Within r2SCAN, the cobalt palladium nickel silicide CoPd2NiSi4 [Pm] is found to have a formation energy from the elements of -0.44 eV/atom.

CdS3Te2Zn4 [Imm2] was studied in r2SCAN, where its formation energy from the elements equals -0.73 eV/atom.

the calcium copper oxide CaCuO2 [Pmmn] was studied in PBEsol, where its formation energy from the elements equals -1.67 eV/atom.

Within PBEsol, the titanium ruthenium germanide Ti2RuGe2 [P4/mbm] is found to have a formation energy from the elements of -0.64 eV/atom.

Within PBEsol, Au2CsO4P [I-42m] is found to have a formation energy from the elements of -1.13 eV/atom.

the chromium indium carbide Cr2InC [P63/mmc] was studied in r2SCAN (remark: doubtful: the run may have ended in a false, metastable or unconverged electronic or spin state), where its formation energy from the elements equals 0.05 eV/atom.

Within SG4, As2CdSi [Amm2] (remark: doubtful: it includes the strain energy of another functional's geometry) is found to have a formation energy from the elements of 0.08 eV/atom. Experiment gives As2CdSi (I-42d) a formation enthalpy of -74.5 kJ/mol.

Within MACE-MPA-0 (machine-learned potential), MnCo2Fe8 intermetallic [C2/m] is found to have a formation energy from the elements of 0.00 eV/atom.

the titanium lead silicide Ti5PbSi2 [I4/mcm] was studied in rMS-RPBEl (remark: doubtful: it includes the strain energy of another functional's geometry), where its formation energy from the elements equals -0.52 eV/atom.

Within r2SCAN+D3(BJ), the tungsten tantalum selenide W2TaSe6 [Cm] is found to have a formation energy from the elements of -0.71 eV/atom.

Within PET-OMat-S (machine-learned potential), the yttrium gallium zinc nitride Y3Ga3Zn2N2 [R-3m] is found to have a formation energy from the elements of -0.41 eV/atom.

Within HSE06, BeHgGe2P4 [Ama2] is found to have a formation energy from the elements of -0.11 eV/atom.

Within r2SCAN, AsNa2O4Tl [I-42m] is found to have a formation energy from the elements of -1.66 eV/atom.

Within PET-OMAD-S (machine-learned potential), the calcium indium strontium chloride CaIn2SrCl6 [R3] is found to have a formation energy from the elements of -1.78 eV/atom.

Within rVV10, Ge2H6O2Te [Cmcm] is found to have a formation energy from the elements of 0.00 eV/atom.

Ge3La4SiZn4 [C2] was studied in HSE06, where its formation energy from the elements equals -0.73 eV/atom.

Within PET-OMat-S (machine-learned potential), TaNb5W4Mo2 intermetallic [I4mm] is found to have a formation energy from the elements of -0.06 eV/atom.

Within r2SCAN, Sc3HfAg4 [I4/mmm] (I4/mmm order with 42% unlike pairs) is found to have a formation energy from the elements of -0.17 eV/atom.

Within LDA, the hafnium platinum selenide HfPt2Se6 [C2/m] (remark: doubtful: it includes the strain energy of another functional's geometry) is found to have a formation energy from the elements of -0.62 eV/atom.

TiIrCuAl5 intermetallic [P3m1] was studied in r2SCAN, where its formation energy from the elements equals -0.49 eV/atom.

the hafnium titanium tin sulfide HfTiSnS6 [Cm] was studied in TM (remark: doubtful: it includes the strain energy of another functional's geometry), where its formation energy from the elements equals -1.18 eV/atom.

Within HSE06, Y6Fe4AgAu intermetallic [I4/mmm] (remark: doubtful: it relaxed to a cell whose proportions differ from the given one's by over 8%) is found to have a formation energy from the elements of -0.17 eV/atom.

Within PBEsol, CuHfNiSn4Zr [Pmm2] is found to have a formation energy from the elements of -0.38 eV/atom.

SnAg3Au3In5 intermetallic [P3m1] was studied in AM05 (remark: doubtful: it includes the strain energy of another functional's geometry), where its formation energy from the elements equals -0.06 eV/atom.

BaSrPt2Sn6 intermetallic [Amm2] was studied in PET-OMAD-S (machine-learned potential), where its formation energy from the elements equals -0.68 eV/atom.

Within PBEsol, the strontium cadmium antimonide Sr2CdSb2 [Cmc21] is found to have a formation energy from the elements of -0.85 eV/atom.

the nickel rhodium germanide NiRh2Ge3 [P-3m1] was studied in PET-OMat-S (machine-learned potential), where its formation energy from the elements equals -0.21 eV/atom.

the palladium aluminum antimonide Pd6AlSb [Amm2] was studied in PET-OMat-S (machine-learned potential), where its formation energy from the elements equals -0.53 eV/atom.

MoNi2Ag intermetallic [P4/mmm] was studied in WC (remark: doubtful: it includes the strain energy of another functional's geometry), where its formation energy from the elements equals 0.07 eV/atom.

ordered Ge0.5Sn0.5C [P3m1] was studied in PET-OMat-S (machine-learned potential), where its formation energy from the elements equals 0.78 eV/atom.

Within optB88-vdW, S3Sb2Sc2Te3 [P2/m] (remark: doubtful: it includes the strain energy of another functional's geometry) is found to have a formation energy from the elements of -0.97 eV/atom.

Within MACE-MPA-0+D3(BJ) (machine-learned potential), the aluminum hafnium niobium oxide AlHf2NbO8 [I-4m2] is found to have a formation energy from the elements of -3.17 eV/atom.